Computed values

amorphous HfO2 surface with an OH density of 6.7 nm⁻², full inhibitor layer of butyl(dimethylamino)dimethylsilane (bound by SiMe2(nBu)(NMe2) + H* → SiC6H15* + C2H7N), 1.19 nm² cell, 2.5 molecules per nm² by r²SCAN+rVV10 (remark: one patch of a glass that a learned potential made) => average silicon–oxygen distance for the bonds that attach the adsorbate to the surface 1.64 Å, mean fragment charge (Bader) for the largest adsorbed piece of a molecule 0.83 e, change in the cell's dipole moment from the uninhibited surface (positive if its positive end points outward) 0.01 e Å